Simulation summary

Compound & System & Theory & Remark & Mean bond distance from O to its 4 nearest-neighbor cations at the surface where the vacuum level is lower [Å] & Bader charge averaged over O sites bound to 4 cations on the face of lower vacuum level [e] \\
\hline
antipolar Pbca HfO$_2$ (100) slab in vacuum (7 cation layers) & indexed on a 10.0 × 5.2 × 5.0 Å cell, bare & r2SCAN+rVV10 & not checked against measurements & 2.21 & -1.36 \\